First-principles data

## NaBaTiBiO6 (F-43m), +1% biaxial strain in the (001) plane
evGW0@r2SCAN results
theoretical band gap: 2.6 eV

## TaRu6Al5 (Cmmm)
rev-vdW-DF2 results
theoretical band gap: 0.0 eV